DFT results

bilayer of MoSSe (S-Mo-Se from the bottom) in AbA BaB stacking, stacking written from the bottom layer up, anion sites capitalized
functional: rev-vdW-DF2
remark: not checked against measurements; sensitive to the choice of valence shells
vertical separation between the closest atomic planes of neighboring layers: 3.101 Å

unmodified copper (111), ordered monolayer of the carboxylic acid C9H18O2 (R-COOH → RCOO* + ½ H2, R = octyl), 3.64 molecules per square nanometre, with 1 in the computational cell
functional: rev-vdW-DF2
remark: not checked against measurements
monolayer formation energy per molecule from the uncoated substrate and the vapor (negative values favorable): -1.20 eV
areal reaction energy ΔE/A (uncoated surface and gas as reference, ΔE < 0 favorable): -4.4 eV/nm²
surface work function prior to functionalisation: 5.07 eV

gas-phase reaction Ge(dmamp)2 → Ge(dmamp) + dmamp, dmamp: 1-dimethylamino-2-methyl-2-propoxo
functional: PBE0-D3(BJ)
d_reactant(Ge-O), leaving ligand: 1.872 Å
d_reactant(Ge-N), leaving ligand: 2.536 Å
total Wiberg-Mayer bond order to the dissociating ligand: 0.93
relaxed force constant of the dissociating bond: 214 N/m
net charge on the dissociating ligand in the undissociated reactant from Bader analysis: -0.64 e
bond snapping energy (electronic, unrelaxed fragments): 419 kJ/mol

B2 LuIr in Pm-3m, r2SCAN structure
functional: r2SCAN + spin-orbit coupling
average Fermi velocity: 5.22 ×10⁵ m/s

C_Co defect 0.1 Å beneath the Co/Si-terminated (100) surface of CoSi, relaxed C position: off-site
functional: RPBE on rescaled rev-vdW-DF2 geometries
remark: the same calculation in rev-vdW-DF2 missed its lab check on pure metals; the clean slab may be magnetic
substitutional formation energy (C from CH4(g) − 2 H2(g), Co to ferromagnetic solid Co): 3.83 eV

dissociative electron attachment to gas-phase PdI2 yielding PdI⁻ + I
functional: ωB97M-V//ωB97X-D3(BJ)
remark: not checked against measurements
thermochemical threshold at 0 K: -0.86 eV

gas-phase dissociative electron attachment e⁻ + GeMe2I2 → GeMeI2 + CH3⁻
functional: PBE0-D3(BJ)//ωB97X-D3(BJ)
remark: not checked against measurements
thermochemical threshold at 0 K: 3.16 eV

gas-phase reaction Ni(CO)3(N2) → Ni(CO)3 + N2
functional: PBE0-D3(BJ)
remark: this method missed its lab check
enthalpy of bond dissociation at 298 K: 28.2 kJ/mol
entropy of reaction at 298 K and 1 bar: 135 J/(mol K)